{"formula": "bare InP(110)", "case": "surface In atom (bonded to 3 P, and to C of the adsorbate; level with the adsorbate-free surface's top heavy atom) beside the adsorbed product of the step InMe3 → InMe2* + Me*, coverage 0.68 per nm²", "xc": "r2SCAN ΔSCF on r2SCAN+rVV10 geometries", "remark": "its lab check passed, but had no case like this; the product may have lower forms", "XPS chemical shift of In 3d5/2 from the substrate component [eV]": -0.39, "initial-state term of ΔEB(In 3d5/2) relative to the substrate line [eV]": -0.65, "relaxation contribution to the In 3d5/2 chemical shift with respect to the substrate peak [eV]": 0.26}
{"formula": "clean bixbyite In2O3(111) surface", "case": "surface In atom (bonded to 4 O, and to 2 F of the adsorbate; 1.0 Å below the adsorbate-free surface's top heavy atom) beside reacted MoF6 (split into F5MoO (with O from the slab, on In) and F (on In)), surface coverage 0.56 nm⁻²", "xc": "HSE06 ΔSCF on r2SCAN+rVV10 geometries", "remark": "its lab check passed, but had no case like this; other products may be lower", "XPS chemical shift of In 3d5/2 from the substrate component [eV]": 0.46}
{"formula": "bare, unpassivated amorphous InGaZnO4", "case": "In atom (bonded to O of the surface) of adsorbed InCp (with a ligand detached from its metal), surface coverage 0.86 nm⁻²", "xc": "HSE06 ΔSCF on r2SCAN+rVV10 geometries", "remark": "its lab check passed, but had no case like this; one small patch, and a learned potential made the glass; partly dissociated, with a bond stretched by over 18%", "XPS chemical shift of In 3d5/2 from the substrate component [eV]": 0.58}